Q: What does GGA-PBEsol give for the P21/c monoclinic phase of Hf0.5Zr0.5O2 with Er dopants at 6.25% of cation sites and charge-neutralizing O vacancies at 1.56% of sites (epitaxial constraint: polar phase (001), biaxial strain +2%, orientation of lowest energy for this phase, 1 SQS, Hf15Zr15Er2O63) (remark: not checked against measurements)?
A: The ⟨ε^S⟩, static relative permittivity is 18.9, the static permittivity normal to the film at fixed strain, with its long axis in the film's plane and its twofold axis in the film's plane is 21.2, the ε_∞ (mean) is 5.02, the smallest principal value of ε_r^S (static) is 16.3, the middle eigenvalue of the static dielectric tensor at fixed strain is 19.2 and the highest principal component of the static clamped-strain permittivity is 21.3.

Task: estimate the r²SCAN result for cleavage through a sheet of Re on Al sites in the (111) plane of Al in Fm-3m (3.63 Re per nm² or 1 per 4 primitive cells of the plane, neutral cell, cut between atomic planes 2.30 Å apart) (remark: this method missed its lab check).
Answer: segregation energy per Re atom from the bulk to the relaxed fracture surface (negative for an embrittler) 0.63 eV and relaxed (W_sep − W_sep,pure)/W_sep,pure 19.5 %

Task: estimate the harmonic transition-state theory on optB88-vdW//rev-vdW-DF2 result for the reaction Mo(NH3)Cl2* → Mo(NH3)Cl* + Cl* on Mo/N-terminated β-Mo2N(001) (remark: the same calculation in rev-vdW-DF2 missed its lab check on barriers).
Answer: log10 k_fwd (s⁻¹) at 200 °C 8.4, log10 k_fwd (s⁻¹) at 300 °C 9.2, log10 k_fwd (s⁻¹) at 400 °C 9.8 and base-10 logarithm of the per-site reverse rate constant in s⁻¹ at 300 °C and unit coverages 11.9

Q: What does HISS give for a regular Si-O bond near the interface of amorphous La2O3 on amorphous SiO2 (2.7 Å into the amorphous SiO2 from interface 1, total charge 0, reaction: Si-O + H2O → Si-OH + H-O) (remark: one path at one site in one model; not checked against measurements)?
A: The energy of the final state relative to the initial state is -1.81 eV.